According to LDA, the lithium aluminum iodide LiAlI4 [I-4, No. 82] has an electron band mass of 0.75 m0.